First-principles data

DFT (r2SCAN) run on rhombohedral AlF3, Sc-for-Al substitution finished: Sc–F nearest-neighbour bond length for charge 0 = 1.99 Å, off-center distance of the Sc dopant, charge state 0 = 0.00 Å, Sc–F nearest-neighbour bond length for charge -1 = 2.07 Å, off-center distance of the Sc dopant, charge state -1 = 0.00 Å